Calculated properties

Task: estimate the r2SCAN+rVV10 result for hexagonal 2H-MoSe$_{2}$ (P63/mmc) with Mo sites 4.17% occupied by Ti (6.7×10²⁰ dopants/cm³) (bulk layered structure, periodic neutral dopants, host r2SCAN+rVV10 lattice, Wyckoff site symmetry -6m2) (remark: not checked against measurements).
Answer: mean radius R$_{1}$ of the first coordination shell of Ti 2.536 angstrom, deviation of the titanium position from the ideal site 0.00 angstrom and average first-shell distance around the replaced atom in the undoped lattice 2.530 angstrom